{"formula": "SnO2 (P42/mnm) with a substitutional niobium concentration of 1.1×10²¹ cm⁻³ (4.17% of the tin positions)", "case": "neutral dopants arranged periodically, fixed undoped r2SCAN cell, without spin-orbit interaction", "xc": "r2SCAN meta-GGA", "remark": "the same calculation in HSE06 missed its lab check; dopant states pin the Fermi level, so the carrier count is an estimate", "conductivity effective mass along c (pristine host, rigid-band model, same electron density) [m_e]": 0.274, "optical effective mass perpendicular to the c axis (undoped host, rigid bands, same electron concentration) [m_e]": 0.332}
{"formula": "Si3Ge (P-4m2) doped with 7.5×10²⁰ cm⁻³ phosphorus (6.25% of the Ge sites)", "case": "long-range-ordered alloy, regularly spaced neutral dopants, constrained to the pristine r2SCAN cell, no SO coupling", "xc": "LAK on r2SCAN geometries", "remark": "the same calculation in HSE06 missed its lab check", "conductivity effective mass along c (pristine host, rigid-band model, same electron density) [m_e]": 0.439, "optical effective mass perpendicular to the c axis (undoped host, rigid bands, same electron concentration) [m_e]": 0.465}
{"formula": "4H polytype of SiC (P6₃mc) with bismuth substituted for 2.08% of its carbon atoms (1.0×10²¹ dopants per cm³)", "case": "neutral dopant in a periodic supercell, hexagonal site with 4 Si neighbors, undoped r2SCAN lattice parameters, 3m site symmetry, without SOC", "xc": "HSE06 on r2SCAN geometries", "remark": "this method missed its lab check; another form is close in energy, and other methods may prefer it", "conductivity effective mass along c (pristine host, rigid-band model, same electron density) [m_e]": 0.616, "optical effective mass perpendicular to the c axis (undoped host, rigid bands, same electron concentration) [m_e]": 0.364}
{"formula": "heavily tellurium-doped Si3Ge (P-4m2) with 4.17% silicon-site substitution (1.5×10²¹ cm⁻³)", "case": "ordered alloy, periodic array of neutral dopants, site beside 2 Si and 2 Ge, at the undoped r2SCAN lattice, site symmetry mm2, no spin-orbit coupling", "xc": "HSE06 on r2SCAN geometries", "remark": "this method missed its lab check; another form is close in energy, and other methods may prefer it", "conductivity effective mass along c (pristine host, rigid-band model, same electron density) [m_e]": 0.479, "optical effective mass perpendicular to the c axis (undoped host, rigid bands, same electron concentration) [m_e]": 0.414}